First-principles data

LDA+U gives KNaPuCl$_{6}$ in Cm, monoclinic (remark: doubtful: it includes the strain energy of another functional's geometry) a K$_{2}$PuCl$_{6}$–Na$_{2}$PuCl$_{6}$ mixing energy (C2/m endmembers as reference) of 8.008 meV atom⁻¹.